BaBiO3 in P-1 by r²SCAN+rVV10 (remark: doubtful: it includes the strain energy of another functional's geometry) → formation energy from the elements -2.11 eV atom⁻¹
Sr2Cu2GeSi in P4mm by optPBE-vdW → density of states within about 0.4 eV of the Fermi energy 0.527 states/eV per atom
MgSb4Te7 in P-3m1, Sn substituting for Sb (site 2 of 2), 1 in 12 by DFT-LDA → calculated HOMO-LUMO gap 0.000 eV
monoclinic Al5NAs4 in #8 by r²SCAN+D4 → calculated Eg^dir 1.056 eV
Cu5In in Cmmm, Ni substituting for Cu (site 1 of 3), 1 in 30 by HSE → density of states within about 0.4 eV of the Fermi energy 0.256 states/eV per atom
tetragonal TiIrCoAl(110) surface in #99, 8.5 Å thick film by HSE03 → calculated band gap Eg 0.00 eV
trigonal MnPbTeO6(11-20) surface in #149, 5.1 Å thick film by HISS (remark: not the ground state) → net magnetization 0.33 Bohr magnetons per atom
SrPtAl6 in P4/mmm, neutral Al vacancy (5-fold site), 32-atom cell, from the pure elements by GGA-PBEsol (remark: doubtful) → E_form 1.22 eV
tetragonal YNbSi in #129 by PET-OMat-S (machine-learned potential) → volume per atom 20.9 Å³ per atom
trigonal molybdenum phosphide in #156, point defect Nb_Mo, 1 out of 18 by HSE → density of states within about 0.4 eV of the Fermi energy 0.333 states/eV per atom
rhombohedral Ga7Te10 in #155, point defect Ag_Ga (site 1 of 3), 1 out of 14 by PBEsol0 → calculated maximum bandgap in the neighbourhood of the Fermi energy 0.971 eV, total spin magnetic moment of the cell 0.000 μB, maximum atom-resolved spin moment 0.191 μB
tetragonal Co8Ga in #139 by HSE (remark: doubtful: it includes the strain energy of another functional's geometry) → formation energy from the elements -0.12 eV atom⁻¹
monoclinic InGa2AsSb2(010) surface in #8, 6.5 Å thick film by r²SCAN → surface energy 0.55 J/m2
monoclinic Hg3Te2S in #5 by GGA-PBEsol → effective mass of electrons 0.59 mₑ
orthorhombic Ca2TiO4 in #70 by HSE → calculated maximum bandgap in the neighbourhood of the Fermi energy 5.294 eV, calculated HOMO-LUMO gap 5.294 eV
tetragonal Ti4VGa5(110) surface in #123, 5.8 Å thick film by GGA-PBEsol → calculated band gap Eg 0.00 eV
MoVC2, slab cut parallel to the (10-10) plane, ca. 10 Å thick by HSE → density of states within about 0.2 eV of the Fermi energy 0.411 states/eV per atom
tetragonal U2SbN2 in #139, neutral point defect V_N, 25 atoms/cell by HSE → total spin magnetic moment of the cell 18.01 μB, maximum atom-resolved spin moment 1.568 μB
CdHg2Zn2Se5 in Imm2 by r²SCAN → formation energy from the elements -0.57 eV atom⁻¹
rhombohedral Ni3InSnSe2 in #166, neutral point defect Sn_Ni, relative to the pure elements, supercell of 28 atoms by optB88-vdW (remark: doubtful: it includes the strain energy of another functional's geometry) → E_form 2.72 eV
monoclinic Na5InS4(100) surface in #11, 13.4 Å thick film by r²SCAN+D3(BJ) → VBM depth below vacuum 4.34 eV
K2HfTaO6 in Fm-3m, Sr substituting for K, 1 in 8 by optB88-vdW (remark: doubtful: it includes the strain energy of another functional's geometry) → ΔE_sub -4.56 eV
tetragonal TaCo2Cu in #123, neutral point defect V_Co, 32 atoms/cell by r²SCAN+rVV10 → density of states within about 0.4 eV of the Fermi energy 0.425 states/eV per atom
trigonal Mg2In7 in #162 by HISS (remark: doubtful: the k-mesh, or the interpolation on it, may be too coarse) → density of states within about 0.2 eV of the Fermi energy 0.238 states/eV per atom
monoclinic ScPd6Ga2(010) surface in #12, 4.5 Å thick film by HSE (remark: doubtful: it includes the strain energy of another functional's geometry) → surface energy 1.11 J/m2
tetragonal ordered YGa0.2Al0.8(110) surface in #123, 7.5 Å thick film by MACE-MPA-0 (machine-learned potential) → surface energy 1.08 J/m2
orthorhombic ZrTaNi4Si4 in #65 by DFT-LDA → density of states within about 0.4 eV of the Fermi energy 0.559 states/eV per atom, ΔH_mix relative to TaNi2Si2 (I4/mmm) and ZrNi2Si2 (I4/mmm) 5.734 meV/atom
trigonal Ru4IrNi2 in #156, point defect Mn_Ni (site 4 of 4), doped with 25% manganese by GGA-PBEsol → a 2.662 Å, c 29.02 Å, avg. dopant–NN distance (12 neighbors) 2.578 Å, volume change per atom -0.142 %
triclinic Y11ScPd2Ni2 in #1, middle dopant–dopant configuration by r²SCAN → closest separation of the Sc atom pair 4.154 Å
rhombohedral double perovskite Ba2BiTaO6, point defect W_Ta, 1 out of 4 by DFT-LDA (remark: doubtful: it includes the strain energy of another functional's geometry) → ΔE_sub 3.65 eV
trigonal ordered SnS1.25Te0.75 in #156 by rVV10 → density of states within about 0.4 eV of the Fermi energy 0.380 states/eV per atom
monoclinic ordered BiSbS1.5Te1.5 in #10, two-dimensional (2D) nanosheet, 2 ML by HSE06+D3 → conduction band minimum below the vacuum level 4.78 eV